Simulation summary

1. (001)-oriented monoclinic HfO₂ between (001)-oriented TaC electrodes, mean line of the regular C atoms inside the electrode in a stack: PBEsol on r2SCAN geometries (remark: one small model of the interface) standard deviation over atoms of the initial-state C 1s shift 0.05 eV